DFT results

With PBE+U, we obtain for F6 K1 Ni1 Tl2 [#12] a formation energy of -2.24 eV/atom.
With r2SCAN, we obtain for Al2 Sr1 [#227] (on the lattice of BaAl2) (remark: doubtful) a Poisson's ratio (Hill average) of 0.144 and a transverse speed of sound in a polycrystal of 3.263 km/s.
With PBE+rVV10L, we obtain for Se1 Sn2 Te1 [#38] (-3% biaxial strain in the (001) plane) a volume of 27.6 Å³/atom.
With PBEsol, we obtain for Ge1 Ni2 Si1 [#26] (-1.5% uniaxial strain along [010], other dimensions held) a theoretical band gap of 0.00 eV.
With r2SCAN, we obtain for stannite-type CuZn2GaS4 (+1% uniaxial strain along [001]) a static dielectric constant of 9.1.
Calculations on C1 Ge3 Pb2 Si2 [#6] with r2SCAN yield a volume of 22.8 Å³/atom.
With BLYP, we obtain for BaCaZr2O6 [Amm2] (remark: doubtful) a hole mass (harmonic mean over directions) of 1.892 m_e.
With PBE, we obtain for ScPO4 [I-4] (+0.8% biaxial strain in the (001) plane) an energy relative to the unstrained cell of 0.469 meV/atom and a mean in-plane stress, positive in tension of 0.421 GPa.